PBE gives MnNiO$_{4}$Zn [Imma] a ρ of 5.57 g/cm³, a formation energy with respect to competing phases of 9 meV/atom, a cohesive energy E$_{c}$ of 4.55 eV/atom and a density of states at the Fermi level of 0.06 per eV per atom.
HSEsol predicts that Li$_{2}$PRbS$_{4}$ [I-42m] has a theoretical VBM–CBM gap of 3.45 eV.
r2SCAN gives InSr$_{2}$Tl [Fm-3m] (nonmagnetic calculation) a formation energy of -0.53 eV/atom.
r2SCAN predicts that LaNiZn [P-62m] has a ρ of 7.38 g/cm³, a formation energy with respect to competing phases of 7 meV/atom, a cohesive energy E$_{c}$ of 3.70 eV/atom and a density of states at the Fermi level of 0.70 per eV per atom.
r2SCAN predicts that BaMnO2 [Cmcm] has a ρ of 5.53 g/cm³, a formation energy with respect to competing phases of 94 meV/atom, a cohesive energy E$_{c}$ of 5.07 eV/atom and a density of states at the Fermi level of 0.17 per eV per atom.
r2SCAN gives Pd2CdTl [P4/mmm] a ρ of 12.34 g/cm³, a cohesive energy E$_{c}$ of 3.13 eV/atom and a density of states at the Fermi level of 0.348 per eV per atom.
rev-vdW-DF2 predicts that BiI$_{2}$STl [P2$_{1}$/m] has a formation energy of -0.50 eV/atom.
r²SCANh predicts that Cs$_{2}$Hf$_{4}$O$_{9}$ [C2/m] has a mean atomic volume of 15.1 Å^3/atom.
HSE06 gives CaF$_{3}$Tl [R3m] a theoretical VBM–CBM gap of 5.79 eV.
evGW0 predicts that HNaO$_{4}$S [Cc] has a theoretical VBM–CBM gap of 10.39 eV.
HSE06 gives BaCd(SO4)2 [C2/m] a theoretical VBM–CBM gap of 6.36 eV.
r²SCAN+rVV10 gives CsAg2I3 [Cmcm] a shear modulus of 6 GPa and a tensile modulus of 15 GPa.
the learned potential PET-OMATPES, at its own relaxed structure and not DFT's predicts that FeO$_{5}$Y$_{2}$ [C2/m] has a mean atomic volume of the MLFF-optimized structure of 12.62 Å^3/atom, a MLIP formation energy (MLIP-relaxed structures) of -2.997 eV/atom and a formation energy with respect to competing phases, with relaxations and energies from the same ML interatomic potential of -10 meV/atom.
HSE06 predicts that AlMn$_{5}$Te$_{8}$ [P3m1] has a theoretical VBM–CBM gap of 0.42 eV.
r²SCAN+rVV10 predicts that BiHfS$_{6}$Ta [R3] has a mean atomic volume of 23.1 Å^3/atom.
PBE gives AlPt$_{2}$ [Pnma] a mean atomic volume of 14.9 Å^3/atom.